r2SCAN meta-GGA gives an In atom (bonded to 5 O; 3.76 Å from the defect) at interstitial H (charge +1; as a hydroxyl; nearest metals In at 2.4 Å, In at 2.4 Å, Ga at 2.4 Å, Zn at 2.6 Å and Zn at 3.2 Å) in amorphous In-Ga-Zn-O (In:Ga:Zn = 3:1:2) (remark: such values missed their lab check, which had only other elements; a learned potential made the glass) a quadrupole coupling C_Q of ¹¹⁵In of 112 MHz and a field-gradient asymmetry η of 0.31.
LAK on r²SCAN geometries predicts that an In atom (bonded to 5 O; 3.51 Å from the defect) at an O vacancy holding two H (charge 0; as two H on metals; the missing O was bonded to 2 In and 1 Zn; nearest metals Zn at 2.0 Å, In at 2.2 Å, In at 2.5 Å, Zn at 2.7 Å and In at 3.5 Å) in amorphous In-Zn oxide (In:Zn = 5:1) (remark: such values missed their lab check, which had only other elements; a learned potential made the glass; includes a lasting rearrangement of the glass) has a quadrupole coupling C_Q of ¹¹⁵In of -175 MHz.
LAK on r²SCAN geometries gives an In atom (bonded to 5 O at 2.02 to 2.26 Å) in amorphous In-Zn-O with In:Zn = 1:5 (melt-quench model no. 6, without defects) (remark: such values missed their lab check, which had only other elements; a learned potential made the glass) a quadrupole coupling C_Q of ¹¹⁵In of -284 MHz.
LAK on r²SCAN geometries predicts that an In atom (bonded to 5 O; 2.64 Å from the defect) at an O vacancy holding two H (charge +2; as one H on metal and a hydroxyl; the missing O was bonded to 3 In; nearest metals In at 2.1 Å, In at 2.1 Å, In at 2.2 Å, In at 3.0 Å and In at 3.5 Å) in amorphous In-Ga-Zn-O (In:Ga:Zn = 4:1:1) (remark: such values missed their lab check, which had only other elements; a learned potential made the glass; the structure isn't a minimum in HSE06) has a quadrupole coupling C_Q of ¹¹⁵In of 236 MHz.